{"compound": "CaPtF6(10-11) [R-3] contacted by HfSi(210) [Pnma]", "method": "r2SCAN+rVV10 with HSE06 band edges", "remark": "this method failed a lab check: a barrier's change between two metals on one substrate", "n-type Schottky barrier [eV]": 1.83, "p-type Schottky barrier [eV]": 2.82}
{"compound": "Li3N(11-20) [P6/mmm] contacted by Sn(100) [I41/amd]", "method": "r2SCAN+rVV10 with HSE06 band edges", "remark": "this method failed a lab check: a barrier's change between two metals on one substrate", "n-type Schottky barrier [eV]": 0.380, "p-type Schottky barrier [eV]": 1.63}
{"compound": "Sr3P2O8(0001) [R-3m] contacted by W5Si3(101) [I4/mcm]", "method": "r2SCAN+rVV10 with HSE06 band edges", "remark": "this method failed a lab check: a barrier's change between two metals on one substrate", "n-type Schottky barrier [eV]": 3.78, "p-type Schottky barrier [eV]": 3.76}
{"compound": "SrCeN2(10-14) [R-3m] contacted by Cu(100) [Fm-3m]", "method": "r2SCAN+rVV10 with HSE06 band edges", "remark": "this method failed a lab check: a barrier's change between two metals on one substrate", "n-type Schottky barrier [eV]": 0.459, "p-type Schottky barrier [eV]": 1.51}